gaseous AlF2 by ωB97X-D3(BJ) => total dipole moment 1.82 D
gaseous Mo(SiH3O)(OH)I2 by ωB97X-D3(BJ) => total dipole moment 1.49 D
single gas-phase pair of neutral Mg and Cu atoms, most stable electronic state found, plus sign indicates excess positive charge on the Cu side by scalar-relativistic r2SCAN => μ at 0.15 Å separation -5.30 D, μ at 0.2 Å separation -5.23 D, μ at 0.25 Å separation -2.25 D, μ at 0.3 Å separation -2.42 D, μ at 0.35 Å separation -1.95 D, μ at 0.4 Å separation -0.64 D
gaseous ZrCp2(OH)2 by PBE0-D3(BJ) => permanent dipole moment 1.19 D, ε$_{HOMO}$ -6.66 eV, calculated E$_{LUMO}$ − E$_{HOMO}$ 6.34 eV, ZPE 512.4 kJ mol⁻¹, standard molar entropy at 298 K 470 J/(mol K), calculated harmonic wavenumber of the strongest IR absorption band 526 cm^-1